Within RPBE on rescaled r2SCAN geometries, cleavage fracture on a (111) plane decorated with Bi_Cu substitutional defects in Cu [Fm-3m, cubic] (bismuth sheet concentration 9.04/nm², equivalent to 1 in every 2 primitive planar cells, neutral supercell, split at an interlayer distance of 2.06 Å) (remark: not checked against measurements; the guests by themselves already part the crystal) is found to have a change in the rigid work of separation per Bi atom (from the pure crystal's) of -1.20 eV, a peak traction (in rigid separation, estimated at r2SCAN's peak opening) of 4.86 GPa and a relative change in the peak traction (from the pure crystal's, estimated at r2SCAN's peak opening) of -71.9 %.